{"compound": "niobium diselenide", "space_group": "Pa3̄, No. 205", "method": "MACE-MPA-0 (machine-learned potential)", "remark": "doubtful: it includes the strain energy of another functional's geometry", "E − E_2H [meV per atom]": 441.9}
{"compound": "Y₂CoPt₃Si₄", "space_group": "P4̄m2, No. 115", "method": "DFT (PBEsol)", "ΔE_f [eV per atom]": -1.1}
{"compound": "Cu₄ZnCdAl₂Te₈", "space_group": "Amm2, No. 38", "system": "(001) biaxial strain, ε = -1%", "method": "r2SCAN meta-GGA", "a [Å]": 8.447, "length of lattice vector b [Å]": 8.432, "lattice parameter c [Å]": 12.40, "ρ_calc [g/cm3]": 5.665, "average nearest-neighbor distance [Å]": 2.591, "smallest first-neighbour distance of cadmium [Å]": 2.786}
{"compound": "UCdO4", "space_group": "R-3m", "method": "r2SCAN meta-GGA", "directional harmonic mean hole mass ⟨1/m_h*⟩⁻¹ [m₀]": 1.462}
{"compound": "C28H20N2O4", "space_group": "C2/c", "system": "at 1.5 GPa", "method": "rVV10", "min. optical phonon freq. at Γ (imag. as negative) [cm^-1]": 38.10}
{"compound": "PbPd₆Bi", "space_group": "Amm2, No. 38", "method": "MACE-MPA-0 (machine-learned potential)", "ΔE_f [eV per atom]": -0.3}
{"compound": "zirconium(IV) nitride", "space_group": "R3̄m, No. 166", "method": "PET-OMat-S (machine-learned potential)", "relative total energy (I4̄3d phase taken as zero) [meV per atom]": -2.26}
{"compound": "Ru₇Pt", "space_group": "Fmm2, No. 42", "system": "+1% axial strain in the [010] direction", "method": "r2SCAN meta-GGA", "longest Ru bond length in the first coordination shell [Å]": 2.729, "mean ε_trans [%]": -0.220}
{"compound": "Zr₂InN MAX phase", "system": "(0001) biaxial strain, ε = +0.8%", "method": "r2SCAN meta-GGA", "out-of-plane strain normal to (0001) [%]": -0.659}
{"compound": "NbTaIr₆", "space_group": "P6̄m2, No. 187", "method": "r2SCAN meta-GGA", "ρ_calc [g/cm3]": 19.91, "average nearest-neighbor distance [Å]": 2.738, "a [Å]": 5.549, "lattice parameter c [Å]": 4.463, "average distance from the Ta site to its 12 nearest neighbors [Å]": 2.769}
{"compound": "Co₂Pt", "space_group": "P3̄m1, No. 164", "method": "MACE-MPA-0 (machine-learned potential)", "ΔE_f [eV per atom]": 0.0}
{"compound": "germanium tetrafluoride", "space_group": "C2/c, No. 15", "system": "(010) biaxial strain, ε = +3%", "method": "HSE06+D3", "electron effective mass [m₀]": 0.74}
{"compound": "In4S4TeSe", "space_group": "Cm", "method": "PET-MAD-S 1.6+D3(BJ) (machine-learned potential)", "min. optical phonon freq. at Γ (imag. as negative) [cm^-1]": 20.10}
{"compound": "Ti₆Sc₂N", "space_group": "P3̄m1, No. 164", "method": "HSE03", "remark": "doubtful: the average over energy may be far from the value at the Fermi level itself, and can even change the other way", "N(E) within ~0.2 eV of E_F [states/eV per atom]": 0.649}
{"compound": "MnPtNiGa", "space_group": "F4̄3m, No. 216", "system": "at a pressure of 4 GPa", "method": "DFT (PBEsol)", "a [Å]": 5.911, "ρ_calc [g/cm3]": 12.17, "average nearest-neighbor distance [Å]": 2.560}
{"compound": "B2 rhodium aluminide", "system": "(001) biaxial strain, ε = +0.75%", "method": "AM05", "mean atomic volume [Å3/atom]": 13}
{"compound": "TaNbIr₁₀", "space_group": "C2/m, No. 12", "method": "PET-MAD-S 1.6 (machine-learned potential)", "remark": "without LO-TO splitting", "highest-frequency Γ mode without LO–TO splitting [cm^-1]": 213}
{"compound": "Mn3GeSn2", "space_group": "P6/mmm", "system": "spins alternating (0001) planes", "method": "r2SCAN meta-GGA", "N(E) within ~0.4 eV of E_F [states/eV per atom]": 0.578, "largest local magnetic moment (spin contribution) [μ_B]": 2.948, "energy relative to the FM-initialized state [meV per Mn atom]": 14.44}
{"compound": "Fe₃CoPdMn", "space_group": "P3m1, No. 156", "system": "at a pressure of 10 GPa", "method": "HSE06 hybrid DFT", "N(E) within ~0.2 eV of E_F [states/eV per atom]": 0.452, "spin polarization near the Fermi level [%]": -50.71, "largest local magnetic moment (spin contribution) [μ_B]": 3.951}
{"compound": "UNi₂Ge₂", "space_group": "I4/mmm, No. 139", "system": "(100) biaxial strain, ε = +3%", "method": "DFT (PBEsol)", "magnetization M [Bohr magnetons per atom]": 0.0}
{"compound": "Ir₃Zn₂", "space_group": "R3̄m, No. 166", "method": "PET-OMat-S (machine-learned potential)", "mean atomic volume [Å3/atom]": 14}
{"compound": "RuCoNiSi6", "space_group": "Imm2", "system": "at 6 GPa", "method": "r²SCAN+rVV10", "N(E) within ~0.2 eV of E_F [states/eV per atom]": 0.298}
{"compound": "La₂Fe₁₇", "space_group": "R3̄m, No. 166", "method": "DFT (PBEsol)", "magnetization M [Bohr magnetons per atom]": 1.6}
{"compound": "Hg₂Be₃Se₅", "space_group": "R3m, No. 160", "method": "DFT (PBEsol)", "mean atomic volume [Å3/atom]": 21}